Computed values

r2SCAN+D3(BJ) run on geikielite (MgTiO3), Na_Mg, 1-in-8 replacement finished: net spin moment of the cell = 1 μB, largest spin moment on one atom = 0.108 μB
r²SCAN run on rhombohedral AgNi2AsO6 in R3, no. 146, Pb_Ag, 1-in-4 replacement finished: net spin moment of the cell = 11 μB, largest spin moment on one atom = 1.618 μB
r²SCAN run on rhombohedral BeZn4S3Te2 in R3m, no. 160, Ag_Zn (site 3 of 4), Ag doping level: 25% (remark: doubtful) finished: net spin moment of the cell = 0.347 μB, largest spin moment on one atom = 0.179 μB
r2SCAN+D3(BJ) run on rhombohedral InGaSeTe in R3m, no. 160, neutral V_Ga (next to 1 In and 3 Se), periodic cell with 32 atoms (remark: doubtful) finished: net spin moment of the cell = 1.02 μB, largest spin moment on one atom = 0.080 μB
PBEsol run on rhombohedral RbLaTl2I6 in R3, no. 146, Pb_Tl (site 1 of 2), 1-in-6 replacement finished: net spin moment of the cell = 0.999 μB, largest spin moment on one atom = 0.246 μB
r2SCAN+rVV10 run on scheelite-type BaWO4, Ga_W, 1-in-8 replacement finished: net spin moment of the cell = 3 μB, largest spin moment on one atom = 0.633 μB
rVV10 run on Li3HTeO4 in P21/m, neutral Li-on-Te antisite, 36-atom cell finished: net spin moment of the cell = 3 μB, largest spin moment on one atom = 0.861 μB
vdW-DF-C09 run on rhombohedral ordered Hf0.75Ti0.25S2 in R-3m, no. 166, Nb_Hf, 1-in-12 replacement (remark: doubtful) finished: net spin moment of the cell = 0.082 μB, largest spin moment on one atom = 0.019 μB
rVV10 run on rhombohedral GaS in R-3m, no. 166, vanadium on the S site, V doping level: 7.14% (remark: doubtful: the run may have ended in a false, metastable or unconverged electronic or spin state) finished: net spin moment of the cell = 1 μB, largest spin moment on one atom = 1.302 μB
optB88-vdW run on tetragonal TiSiC2 in P-4m2, no. 115, N_C, 1-in-16 replacement (remark: doubtful) finished: net spin moment of the cell = 0.005 μB, largest spin moment on one atom = 0.000 μB
PBEsol run on Ba2SrV2O8 in R-3m, neutral Sr interstitial, 26-atom cell finished: net spin moment of the cell = 2 μB, largest spin moment on one atom = 0.661 μB
rMS-RPBEl run on triclinic V3GaO8 in P1, no. 1, Se_O (site 6 of 8), 1-in-24 replacement finished: net spin moment of the cell = 6.001 μB
mBEEF run on glaserite-type K3YV2O8, Cl_O (2-fold site), Cl doping level: 12.5% finished: net spin moment of the cell = 1 μB, largest spin moment on one atom = 0.986 μB
PBEsol run on monoclinic ordered In2S1.5Se1.5 in Cm, no. 8, P_Se (site 2 of 3), 1-in-9 replacement (remark: doubtful: the moment doesn't fit the electron count, so bands are partly filled on this k-mesh) finished: net spin moment of the cell = 0.543 μB, largest spin moment on one atom = 0.099 μB
r²SCAN run on orthorhombic Mg3CdZn2O6 in C222, no. 21, neutral F_i, periodic cell with 24 atoms finished: net spin moment of the cell = 1 μB, largest spin moment on one atom = 0.221 μB
HSEsol run on CsNaTlBi in R3m, neutral Tl interstitial, 32-atom cell (remark: doubtful) finished: net spin moment of the cell = 0.958 μB
PBEsol run on gamma-MnP4, Sn_P (site 8 of 8), 1-in-32 replacement (remark: doubtful: the moment doesn't fit the electron count, so bands are partly filled on this k-mesh) finished: net spin moment of the cell = 0.774 μB, largest spin moment on one atom = 0.207 μB
PBEsol run on hexagonal LaBr3 in P63/m, neutral Br vacancy, 24-atom cell finished: net spin moment of the cell = 1 μB, largest spin moment on one atom = 0.138 μB
r2SCAN+D3(BJ)-ATM run on hexagonal YHBrI in P63mc, no. 186, S_Br, 1-in-8 replacement (remark: doubtful: the moment doesn't fit the electron count, so bands are partly filled on this k-mesh) finished: net spin moment of the cell = 0.863 μB, largest spin moment on one atom = 0.237 μB
r²SCAN run on γ-Ni2SiO4, Pd_Ni, 1-in-8 replacement (remark: doubtful) finished: net spin moment of the cell = 16 μB
r²SCAN run on monoclinic Rb4CdZnSn2 in C2/m, no. 12, Ag_Zn, 1-in-4 replacement (remark: doubtful: the moment doesn't fit the electron count, so bands are partly filled on this k-mesh) finished: net spin moment of the cell = 0.750 μB, largest spin moment on one atom = 0.128 μB
r2SCAN+rVV10 run on orthorhombic Rb2Mn3Se4 in Ibam, no. 72, neutral V_Mn (site 1 of 2), periodic cell with 36 atoms (remark: not the ground state) finished: net spin moment of the cell = 53 μB, largest spin moment on one atom = 4.461 μB
PBEsol+SOC run on rhombohedral Al6N5As in R3, no. 146, Er_Al (site 2 of 4), 1-in-12 replacement (remark: doubtful) finished: net spin moment of the cell = 2.842 μB, largest spin moment on one atom = 2.586 μB, largest orbital moment on one atom, in size = 3.021 μB
rVV10 run on trigonal Se, Mo_Se, Mo doping level: 3.7% (remark: doubtful: the moment doesn't fit the electron count, so bands are partly filled on this k-mesh) finished: net spin moment of the cell = 1 μB, largest spin moment on one atom = 0.830 μB